Computed values

| Compound | Space group | Case | Theory | Remark | Result |
|---|---|---|---|---|---|
| ordered Hf0.5Zr0.5O2 | Pc, no. 7 | Sc_Hf-F_O pair, polar orthorhombic phase, Hf and Zr in alternate (001) planes, charge +1, spin 1/2, on the O site with 2 Hf and 1 Zr at a mean 2.11 Å, about C1 symmetry, nucleus: Hf with 7 O at 2.02 to 2.26 Å, 3.18 Å from the atom with the most spin | PBEsol on HSE06 geometries | a lower, rearranged state exists; the isotropic part lacks core polarization | isotropic ¹⁷⁷Hf hyperfine coupling a -2.81 MHz; axial ¹⁷⁷Hf hyperfine coupling b (A∥ = a + 2b) 0.46 MHz |
| La2Si2O7 with an amorphous structure | - | reaction La-O + CH3OH → La-OCH3 + H-O of one molecule with one La-O bond, attack at La in 8-fold O coordination, breaking a typical 2.64 Å bond to O, which has 1 Si and 3 La nearest neighbors and bond angles of 94°, 98° and 113° with that bond | rev-vdW-DF2 on r²SCAN+rVV10 geometries | not checked against measurements; a learned potential made the glass; other bonds change too; the search is unsure in glasses with a metal | energy of the molecule beside the bond before it reacts (relative to the free gas and the empty glass) 0.99 eV |
| layered hexagonal (held flat) GaN with Zn on 16.7% of the cation sites and Ti on 16.7% of the cation sites | - | clamped to the wurtzite phase's (0001) plane at 0% biaxial strain, one quasi-random Ga32Zn8Ti8N48 cell | r²SCAN+rVV10 | - | volume per cation site 21.90 Å³; c/a ratio 1.530; mean in-plane stress (positive if tensile) -19.3 GPa |
| AlN(0001), with three F for every four top Al atoms | - | surface Al atom (bonded to F and 3 N; 1.7 Å below the adsorbate-free surface's top heavy atom; one of 5 alike) beside intact adsorbed SiH2Cl2, coverage 1.00 per nm² | r²SCAN ΔSCF on r²SCAN+rVV10 geometries | its lab check passed, but had no case like this; the slab has an unscreened polarization field; the slab's own field lowers the top's lines by roughly 0.55 eV against the substrate's; at best metastable, as a reacted form is lower; a bond of the surface opens | core-level Al 2p3/2 binding-energy shift (relative to the substrate's own line) -0.37 eV; initial-state part of the Al 2p3/2 shift (relative to the substrate's own line) -0.80 eV |
| amorphous In-Ga-Zn oxide (In:Ga:Zn = 1:1:2) | - | Ga atom (bonded to 4 O; 3.99 Å from the defect) at an O vacancy holding one H (charge +1; as H on metal; the missing O was bonded to 1 Ga and 3 Zn; nearest metals Zn at 1.8 Å, Zn at 1.8 Å, Zn at 2.2 Å, Ga at 2.7 Å and Zn at 3.3 Å) | LAK on r²SCAN geometries | such values missed their lab check; a learned potential made the glass; the sign means little, as η is near 1 | quadrupole coupling C_Q of ⁷¹Ga -12.3 MHz |
| excess Hf atom in non-crystalline Ni50Ta50 | - | initially placed in the largest voids and relaxed, averaged over sites | PBEsol on r²SCAN geometries | the same calculation in r2SCAN missed its lab check; a learned potential made the glass; other atoms move most in some hops; single hops understate the barrier to diffusion | barrier of the easiest single hop 1.76 eV |
| TaSi2 | P6_222, no. 180 | freestanding (10-10) thin film (t = 1.61 nm), 23 atomic planes thick, silicon outermost on each side, initially 0.66 Å from the silicon plane beneath, conduction along [0001] at 300 K | PBEsol + non-self-consistent spin-orbit coupling on rescaled r²SCAN geometries | not checked against measurements | ballistic conductance per width 5.50 G₀/nm; ballistic conductance per cross-sectional area 0.265 ×10¹⁵ S/m²; ratio to the bulk's ballistic conductance per area 0.787; ratio to the bulk's conductivity (at the same constant relaxation time) 0.262 |
| initially bare α-MoO3(010), after replacing 1.5 O per nm² by S | - | reaction O(surface) + 1/2 S2(g) → S(surface) + 1/2 O2(g), 1.29 nm^2 surface supercell | HSE06//r²SCAN+rVV10 | not checked against measurements; the slab may be too thin | mean reaction energy (from zero up to this coverage) 1.60 eV |
| wurtzite GaN | P6_3mc, no. 186 | Mn_Ga-In_Ga pair, charge +1, spin 3/2, about C1 symmetry, nucleus: Ga with 4 N at 1.93 to 2.00 Å, 3.15 Å from the atom with the most spin | HSE06 | the isotropic part lacks core polarization | principal ⁶⁹Ga hyperfine value (smallest in size) 19.0 MHz; principal ⁶⁹Ga hyperfine value (middle in size) 19.1 MHz; principal ⁶⁹Ga hyperfine value (largest in size) 22.0 MHz |
| solid Fe(C11H16BO2)(C5H5) (C11H16BO2 has SMILES CC1(C)OB([c-]2cccc2)OC1(C)C) | - | molecular crystal, space group P21/c, Z = 4 in the primitive cell | rev-vdW-DF2 | this method missed its lab check on differences between like compounds; this functional's sublimation energies depend on the pseudopotentials | static sublimation energy (no vibrations) 122.4 kJ/mol; sublimation enthalpy at 298 K (estimated as the static energy minus 2RT) 117.4 kJ/mol; energy to separate the crystal into unrelaxed molecules 126.6 kJ/mol; energy change of a free molecule on relaxing from its shape in the crystal -4.3 kJ/mol |
| Si(100)-(2×1):H (one H per dimer atom) | - | reaction Si-H* + AlMeCl2 → Si-AlCl2* + CH4 (ligand exchange on a hydrogen-ended surface), slab area 1.18 nm² per cell | r²SCAN+rVV10 | its k-points omit Γ, so the gap may be too wide | highest occupied level of the slab (before the step, relative to vacuum) -5.25 eV; lowest unoccupied level of the slab (before the step, relative to vacuum) -3.56 eV; highest occupied level of the slab (after the step, with any gaseous product gone, relative to vacuum) -5.60 eV |
| aqueous conversion of [Sn(NH3)(OH)(H2O)2]⁺ (distorted seesaw, singlet) to [Sn(NH3)(OH)(H2O)]⁺ (trigonal pyramidal, singlet) | - | balanced with H2O(l) | LC-ωPBE-D3(BJ)/SMD//B3LYP-D4 with no outer waters | not checked against measurements | standard Gibbs energy change at 25 °C 1.5 kJ/mol |
| bare Ir(111) surface | - | band of the in-plane vibration of H bonded to three Ir (the lower in wavenumber of 2 such; one mode per cell) at the reacting site before the step NMe2* + H* → HNMe2 (earlier: HNMe2 dissociates at a bond to H), supercell cross-section 1.0 nm² | r²SCAN+rVV10 | such values missed their lab check in r2SCAN+rVV10 | harmonic wavenumber 605 cm-1; harmonic wavenumber with D in place of H 428 cm-1 |
| Pca2₁ Hf0.5Zr0.5O2 with 6.25% Sn on the cation sites | - | in-plane lattice fixed to the polar phase's (111) plane at +2% biaxial strain, most stable orientation of this phase, one Hf15Zr15Sn2O64 special quasirandom structure | r2SCAN | not checked against measurements | theoretical band gap (counting any defect levels) 4.37 eV |
| amorphous In-Ga-Zn oxide (In:Ga:Zn = 1:3:2) | - | O atom (bonded to 2 Ga and 1 Zn; 3.09 Å from the defect) at interstitial H (charge +1; as a hydroxyl; nearest metals Zn at 2.3 Å, In at 2.6 Å, Ga at 2.8 Å, Zn at 2.9 Å and Ga at 2.9 Å) | r2SCAN | such values missed their lab check; a learned potential made the glass; includes a lasting rearrangement of the glass; the sign means little, as η is near 1 | quadrupole coupling C_Q of ¹⁷O -3.73 MHz; field-gradient asymmetry η 0.92 |
| SiO2 on Si(001) (model 3) | - | Si atom (bonded to 2 O at 1.65 Å, 1 B at 1.98 Å and 1 Si at 2.41 Å; bonded to the added B; 0.5 Å into the amorphous SiO2 from the interface) at a Si dangling bond (backed by three Si, a centre of the Pb family) with B in place of the Si (charge 0; 1.2 Å into the Si from the interface) in a stack | HSE06 | one small model of the interface | intrinsic-atomic-orbital (IAO) charge of Si (ground state) 1.18 e |